Computed values

Ca-Pt-Al compound CaPt3Al2 [P6/mmm] by LDA (remark: doubtful) → density of states within about 0.4 eV of the Fermi energy 0.260 states/eV per atom
Ba2MgAu4Ge3 (barium magnesium gold germanide) [C222], indium incorporated on the germanium sublattice (InGe) (5-fold site), 1-in-9 replacement by HSE12 → density of states within about 0.4 eV of the Fermi energy 0.339 states/eV per atom
BaCdOS [P63mc], (11-20) surface, 8.3 Å film by HISS → EA 1.92 eV
AgBi2S3F [P21/m] by GAM (remark: doubtful: it includes the strain energy of another functional's geometry) → formation enthalpy -0.60 eV atom⁻¹
MgBi2O6 (magnesium bismuth oxide) [P42/mnm], sodium incorporated on the bismuth sublattice (NaBi), 1-in-8 replacement by r2SCAN+rVV10 → total spin moment per cell 4 μB, largest on-site spin moment 0.798 μB
K2BaPtO4 (potassium barium platinum oxide) [I-4m2], bismuth incorporated on the platinum sublattice (BiPt), 1-in-4 replacement by PBEsol (remark: doubtful: two programs disagree under PBEsol) → substitution energy E_sub -0.06 eV
BaSrLa2CoTe2O12 [R3] by LDA+U → hole effective mass (harmonic mean over directions) 4.850 m₀, largest on-site spin moment 2.747 μB
MnIr2Ni6 [P-1], (010) surface, 8.5 Å film by HSE06 (remark: not the ground state) → E_vac − EF 4.49 eV
Na2Ta2SeS3 [P3m1] by PBEsol → volume per atom 17.9 Å³ per atom
AgTeI [C2/m], (010) surface, film 4.2 angstroms in thickness by PET-MAD-S 1.6 (machine-learned potential) → surface formation energy 0.27 J/m²
Cd2HgZn2S5 (cadmium mercury zinc sulfide) [Cm] by r2SCAN → hole effective mass (harmonic mean over directions) 0.350 m₀
SnGe2Si4 [Imm2], neutral antisite germanium on the tin sublattice (GeSn) (next to 2 Ge and 2 Si), 28-atom supercell, elemental reference states by PBEsol → defect formation energy -0.31 eV
Mg4NiAu2 [R-3m], (10-10) surface, 5.2 Å film by r2SCAN+rVV10 → density of states within about 0.2 eV of the Fermi energy 0.452 states/eV per atom
Sc-Pt-Al compound ScPt4Al3 [R-3m], (11-20) surface, film 4.3 angstroms in thickness by HSE12s (remark: doubtful: it includes the strain energy of another functional's geometry) → surface formation energy 1.56 J/m²
V5RuSi2 [P-4m2], Al substituting for Si, 1 in 8 by HSE06 → density of states within about 0.4 eV of the Fermi energy 0.362 states/eV per atom
Y5ZrSb6 (yttrium zirconium antimonide) [C2/m], (010) surface, film 12.8 angstroms in thickness by rev-vdW-DF2 → density of states within about 0.2 eV of the Fermi energy 0.360 states/eV per atom
Ag-Cu-Al compound Ag5CuAl4 [Pm], zinc incorporated on the silver sublattice (ZnAg) (site 4 of 5), 1-in-20 replacement by optPBE-vdW → density of states within about 0.4 eV of the Fermi energy 0.258 states/eV per atom
ScBi2SbTe6 [Pm], sheet, 1 layer by r2SCAN+D3(BJ) (remark: doubtful) → EA 4.42 eV
ilmenite-type MgGeO3 [R-3], platinum incorporated on the magnesium sublattice (PtMg), 1-in-8 replacement by r2SCAN → lattice constant a 4.968 Å, cell length c 13.91 Å, doped-site bond distance d_avg, averaged over the 6 nearest neighbours 2.218 Å, relative change in volume per atom 2.320 %
Cd4MnSe4Te [I-4], neutral antisite tellurium on the selenium sublattice (TeSe), supercell of 30 atoms by PBEsol → total spin moment per cell 15 μB, largest on-site spin moment 4.205 μB
LiLuSTe [P3m1], (11-20) surface, film 8.2 angstroms in thickness by AM05 → E_vac − E_VBM 5.02 eV
Ca-Mg-Pt-Al compound CaMgPt2Al, (100) film, ~10 Å thick, outermost Al replaced by Zn by r2SCAN (remark: doubtful) → density of states within about 0.2 eV of the Fermi energy 0.393 states/eV per atom
Tl4SSe [C2/m], (010) surface, film 4.4 angstroms in thickness by r2SCAN → E_vac − E_VBM 4.52 eV
Ti3Pt2NiSi3 (titanium platinum nickel silicide) [Imm2], neutral antisite titanium on the platinum sublattice (TiPt), 36-atom supercell, elemental reference states by HSE06 (remark: doubtful: it includes the strain energy of another functional's geometry) → defect formation energy 4.96 eV